amorphous InGaZnO4, O atom (bonded to 3 In and 1 Ga at 1.87 to 2.47 Å), defect-free, quenched sample 5; DFT-r2SCAN (remark: such values missed their lab check; a learned potential made the glass); quadrupole coupling C_Q of ¹⁷O 2.92 MHz; field-gradient asymmetry η 0.66